[r²SCAN+rVV10] PtMoS4 (space group C2/m): DOS within ~0.2 eV of E_F = 0.499 states/eV per atom
[LDA (VWN)] MoCo4Ga3 (space group P4/mmm): DOS within ~0.2 eV of E_F = 0.633 states/eV per atom
[DFT-r2SCAN] YRu2NiGa4 (space group R-3m), at the lattice parameters of YCo2NiGa4: DOS within ~0.2 eV of E_F = 0.453 states/eV per atom, polycrystalline shear modulus in the Voigt-Reuss-Hill approximation = 66.93 GPa, VRH-averaged elastic modulus E = 178.0 GPa, c11 = 325.7 GPa, c12 = 151.0 GPa, c13 = 130.0 GPa
[DFT-r2SCAN] PbCu3Te2Se2 (space group Fmm2): DOS within ~0.2 eV of E_F = 0.501 states/eV per atom
[DFT-PBEsol] rock-salt mercuric selenide: DOS within ~0.2 eV of E_F = 0.517 states/eV per atom, average v_F = 6.823 10⁵ m/s
[DFT-PBEsol] MoCoNi2Si5 (space group Imm2), +1% biaxial strain in the (100) plane: DOS within ~0.2 eV of E_F = 0.563 states/eV per atom, ΔE vs. the undeformed cell = 2.583 meV/atom, average in-plane normal stress (+ tensile, − compressive) = 3.180 GPa
[DFT (LDA)] Cd3SeTe2 (space group I4/mmm), under 3 GPa: DOS within ~0.2 eV of E_F = 0.379 states/eV per atom
[DFT-r2SCAN] Ta5Cu (space group C2/m), at the lattice parameters of Mo5Cu: DOS within ~0.2 eV of E_F = 0.791 states/eV per atom
[DFT-r2SCAN] Y2Hg2In (space group P4/mbm): DOS within ~0.2 eV of E_F = 0.570 states/eV per atom
[DFT-r2SCAN] monteponite (cadmium(II) oxide), under biaxial strain of +0.8% in the (001) plane: DOS within ~0.2 eV of E_F = 0.053 states/eV per atom, ΔE vs. the undeformed cell = 1.024 meV/atom, average in-plane normal stress (+ tensile, − compressive) = 1.688 GPa
[vdW-DF-C09] TaPCl (space group Cm), (001) plane strained biaxially by +2%, remaining dimensions unchanged: DOS within ~0.2 eV of E_F = 0.360 states/eV per atom, ΔE vs. the undeformed cell = 9.371 meV/atom, average in-plane normal stress (+ tensile, − compressive) = 3.855 GPa
[DFT-r2SCAN] PtCoCu6 (space group P4/mmm), under biaxial strain of +2.4% in the (001) plane: DOS within ~0.2 eV of E_F = 0.369 states/eV per atom, spin polarization around the Fermi energy = -27.02 %, maximum local spin moment = 1.816 μ_B